DFT results

When Sc4SiGeS2 [I-4m2] is calculated with PET-OMat-S (machine-learned potential), the ΔE_f is -1.32 eV per atom.
We ran HSE06 on Pb2ClF5 [I4mm, no. 107] and found that its ΔE_f is -1.94 eV per atom.